Q: What does LC-ωPBE-D3(BJ)/SMD//B3LYP-D4 with no outer waters give for the aqueous conversion of [NbO(C2H3O2)(C2H4O2)(OH)2(H2O)] (distorted octahedral, singlet, ligand bound by 2 carboxyl O, protonated at carboxyl O) to [Nb(C2H3O2)2(OH)3] (pentagonal bipyramidal, singlet, ligand bound by 4 carboxyl O) (balanced by liquid water; ligand, in any protonation state: acetate) (remark: not checked against measurements)?
A: The standard Gibbs free energy change at 25 °C is 2.1 kJ/mol.

Q: What does LDA + Landauer transport give for the fcc Rh Σ9 (221)[1-10] symmetrical tilt grain boundary containing Ni (substituting for Rh, 2.31 solute atoms per nm²) (remark: the same calculation in r2SCAN missed its lab check on pure metals' clean boundaries; what a magnetic solute adds depends strongly on the functional; the functionals differ on the solute's moment; may not be converged; its magnetic state is unsure)?
A: The added area-specific resistance vs. the undoped boundary is 0.042 fΩ m², the Sharvin-corrected specific resistance is 0.448 fΩ m², the mean electron reflection probability is 50.2 % and the Landauer–Büttiker conductance per unit area is 1.120 ×10¹⁵ S/m².

Q: What does PBEsol ΔSCF on r²SCAN+rVV10 geometries give for a surface Hf atom (bonded to 6 O and H; 1.4 Å below the adsorbate-free surface's top heavy atom) beside intact adsorbed SiHMe3 on clean (-111)-oriented monoclinic HfO2 surface (coverage 0.76 per nm²) (remark: its lab check passed, but had no case like this; less sure for a transition metal in a compound)?
A: The Hf 4f7/2 binding energy shift relative to the substrate peak is 0.03 eV.

Q: What does PBEsol on r²SCAN geometries give for Li on Ti's site in amorphous Ti42Si8N50 (mean over sites) (remark: not checked against measurements; a learned potential made the glass)?
A: The substitution energy with bulk Li and bulk Ti as reference states is 1.27 eV.

Q: What does r²SCAN with semicore states give for an O atom (bonded to 1 In and 2 Ga at 1.86 to 2.18 Å) in amorphous In-Ga-Zn-O (In:Ga:Zn = 1:2:1) (defect-free, quenched sample 5) (remark: such values missed their lab check; a learned potential made the glass)?
A: The ¹⁷O quadrupole coupling constant (C_Q) is 5.57 MHz.

Task: estimate the PBEsol on r²SCAN geometries result for vacancy-mediated migration of Nb in IrAl in No. 221 (on Ir's site, paired with a vacancy of Ir) (remark: not checked against measurements; an upper bound; activation energies built on it missed their lab check).
Answer: migration energy for three-dimensional diffusion 4.76 eV and peak energy of the highest impurity–vacancy exchange step, measured from the most strongly bound impurity–vacancy pair 3.15 eV

Q: What does DD-PBE0 on HSE06 geometries give for C on P's site next to P on In's site in zinc-blende InP in F-43m (charge 0, spin 1/2, about Cs symmetry, nucleus: In with 4 P at 2.56 to 2.57 Å, 6.57 Å from the atom with the most spin)?
A: The atomic spin population (Voronoi partitioning) is 0.009 electrons.

Task: estimate the r²SCAN on HSE06 geometries result for Ru at a substitutional site in C in No. 227 (charge +1, spin 1/2, about D2d symmetry, nucleus: C with 4 C at 1.54 to 1.56 Å, 2.97 Å from the atom with the most spin, mean of 4 alike) (remark: not a gapped ground state in this method).
Answer: atomic spin population (Voronoi partitioning) 0.002 electrons